{"formula": "Al₂O₃-covered, arsenic-terminated In₀.₅Ga₀.₅As(001)", "case": "O on As's site with added H (charge +2; 3.0 Å into the In0.5Ga0.5As from the interface; nearest its centre are H at 0.5 Å, O at 0.5 Å and Ga at 2.1 Å) in a stack", "xc": "PBEsol on HSE06 geometries", "remark": "atoms' shifts narrowly missed their lab check; one small model of the interface; the alloy is an ordered stand-in", "defect-induced initial-state ΔE_B(As 3d) for one atom at a distance of 4.5 Å from the defect center [eV]": 0.33, "defect-induced initial-state ΔE_B(As 3d) for one atom at a distance of 4.6 Å from the defect center [eV]": 0.45, "defect-induced initial-state ΔE_B(As 3d) for one atom at a distance of 4.7 Å from the defect center [eV]": 0.43}